Calculated properties

rock-salt magnesium monoxide, point defect Ni_{Mg}, charge -1, spin 1/2, about D2h symmetry, nucleus: Mg with 6 O at 1.99 to 2.12 Å, 4.23 Å from the atom with the most spin, mean of 2 alike | PBEsol on HSE06 geometries (remark: not a gapped ground state in this method; the isotropic part lacks core polarization) | isotropic ²⁵Mg hyperfine coupling a -0.91 MHz | axial ²⁵Mg hyperfine coupling b (A∥ = a + 2b) -0.14 MHz
alpha-aluminum(III) oxide, F_{O}-Mg_{Al}, charge +1, spin 1/2, about C1 symmetry, nucleus: Mg with 1 F at 1.93 Å and 5 O at 1.93 to 2.22 Å, part of the defect, 2.22 Å from the atom with the most spin | r2SCAN on HSE06 geometries (remark: HSE06, which gave the structure, may spread the hole too far; the isotropic part lacks core polarization) | isotropic ²⁵Mg hyperfine coupling a 1.92 MHz | axial ²⁵Mg hyperfine coupling b (A∥ = a + 2b) -0.43 MHz
hexagonal boron nitride, B_{N}-Mg_{B}, at the measured lattice, charge 0, spin 1/2, about C1 symmetry, nucleus: Mg with 3 N at 1.92 to 2.15 Å, part of the defect, 2.28 Å from the atom with the most spin | r2SCAN on HSE06 geometries (remark: the isotropic part lacks core polarization) | isotropic ²⁵Mg hyperfine coupling a -17.3 MHz | axial ²⁵Mg hyperfine coupling b (A∥ = a + 2b) -1.92 MHz
cubic carbon (C) in Fd-3m, Mg_{C}-S_{C}, charge -1, spin 1/2, about Cs symmetry, nucleus: Mg with 9 C at 1.80 to 2.34 Å and 1 S at 2.12 Å, part of the defect, 2.12 Å from the atom with the most spin | PBEsol on HSE06 geometries (remark: this charge is never the stable one; probably depends on the cell's size; the isotropic part lacks core polarization) | isotropic ²⁵Mg hyperfine coupling a 0.06 MHz | axial ²⁵Mg hyperfine coupling b (A∥ = a + 2b) -0.12 MHz
4H-carborundum in P6₃mc, Mg_{Si}-O_{C}, 4H polytype, charge -1, spin 1/2, on the hexagonal site of C and the quasi-cubic site of Si, about Cs symmetry, nucleus: Mg with 1 O at 2.05 Å and 3 C at 2.07 to 2.10 Å, part of the defect, 3.42 Å from the atom with the most spin | DFT-HSE06 (remark: the isotropic part lacks core polarization) | isotropic ²⁵Mg hyperfine coupling a -0.80 MHz | axial ²⁵Mg hyperfine coupling b (A∥ = a + 2b) -0.09 MHz
zinc-blende gallium monophosphide, Mg_{Ga}-Hᵢ, charge -1, spin 1/2, about Cs symmetry, nucleus: Mg with 1 H at 2.13 Å and 4 P at 2.44 to 2.49 Å, part of the defect, 3.92 Å from the atom with the most spin | PBEsol on HSE06 geometries (remark: this charge is never the stable one; the isotropic part lacks core polarization) | isotropic ²⁵Mg hyperfine coupling a -6.14 MHz | axial ²⁵Mg hyperfine coupling b (A∥ = a + 2b) -0.36 MHz
monoclinic hafnium(IV) oxide, Mg_{Hf}-Nb_{Hf}, charge 0, spin 1/2, about C1 symmetry, nucleus: Mg with 6 O at 2.10 to 2.23 Å, part of the defect, 2.17 Å from the atom with the most spin | DFT-HSE06 (remark: this charge is never the stable one; the isotropic part lacks core polarization) | isotropic ²⁵Mg hyperfine coupling a 2.13 MHz | axial ²⁵Mg hyperfine coupling b (A∥ = a + 2b) -0.26 MHz